Simulation summary

We ran rev-vdW-DF2 on HI* + O* → OH* + I* on the mixed nickel–silicon-terminated (111) surface of NiSi and found that its length of the breaking I-H bond in the transition state is 1.75 angstrom, its transition-state H–O distance for the bond being formed is 1.48 angstrom, its rigid-slab imaginary frequency at the first-order saddle point, given as a positive number is 112 cm^-1, its Q_ads^TS (Bader, net) is -1.55 e and its ZPE difference between transition state and initial state is -0.02 eV. We ran PBEsol + harmonic transition-state theory on rescaled r²SCAN geometries and vibrations on migration of the O interstitial in orthorhombic Ni2Si (space group Pnma) (transport along [001], the axis of lowest mobility) (remark: not checked against measurements) and found that its log10 of the diffusion coefficient in m²/s at 100 °C is -23.7, its log10 of the diffusion coefficient in m²/s at 400 °C is -16.2, its log10 of the diffusion coefficient in m²/s at 800 °C is -12.7, its activation energy for diffusion from the Arrhenius slope at 400 °C is 1.26 eV and its log10 D_0 (D_0 in m²/s, T = 400 °C) is -6.7.